Hf6CCl12 (R-3, #148) by r2SCAN => Raman scattering efficiency of the strongest peak above 50 cm⁻¹ 7056.1 10⁻⁹ per cm and steradian, Raman efficiency summed over all non-longitudinal modes above 50 cm⁻¹ 19103.4 10⁻⁹ per cm and steradian, area of the most intense Raman band as a percentage of the total spectral area 37 %, frequency of the highest optical mode at q = 0 neglecting LO–TO splitting 696 1/cm